Simulation summary

We ran PBEsol on NaNbO2 [P63/mmc] (remark: without LO-TO splitting) and found that its ω_max(Γ) is 685 cm^-1.
We ran PBE on CoSbS [P213] and found that its cell parameter a is 5.844 Å, its mass density is 7.081 g cm⁻³, its nearest-neighbor distance averaged over all atoms is 2.395 Å, its minimum first-shell distance around Sb is 2.525 Å and its longest Sb bond length in the first coordination shell is 2.541 Å. As measured, it has a = 5.844 Å (ullmannite type, 298 K, high-pressure modification) and a density of 7.08 g/cm³ (ullmannite type, 298 K, high-pressure modification, X-ray density).